With HSE06, we obtain for a two-dimensional structure of LiCrBr4 [P2/m, #10] (2 layers thick) a conduction band minimum below the vacuum level of 4.97 eV. With HSE06, we obtain for the (100) surface plane of SrTeF6 [C2/m, #12] (t_film = 8.9 Å) a conduction band minimum below the vacuum level of 2.13 eV. Calculations on the (100) surface of Cs3Ag2Cl3Br2 [I4/mmm] (10.2 Å film) with r2SCAN yield a conduction band minimum below the vacuum level of 2.47 eV. Calculations on the (010) surface plane of Sr2UCu2S5 [C2/m, #12] (t_film = 3.9 Å) with HSE06 yield a conduction band minimum below the vacuum level of 2.40 eV. Calculations on the (100) surface plane of inverse perovskite Ba3GeO [Pnma, #62] (t_film = 15.1 Å) with r2SCAN+rVV10 yield a conduction band minimum below the vacuum level of 1.67 eV. With HSE12s, we obtain for the (10-11) surface plane of Ca5Pb3 [P63/mcm, #193] (t_film = 10.4 Å) a conduction band minimum below the vacuum level of 2.80 eV. Calculations on the (100) surface of MgC2 [P42/mnm] (15.7 Å film) with r2SCAN+rVV10 yield a conduction band minimum below the vacuum level of 4.26 eV. With HISS, we obtain for the (010) surface plane of AuCuF6 [P21/c, #14] (t_film = 5.5 Å) a conduction band minimum below the vacuum level of 8.68 eV.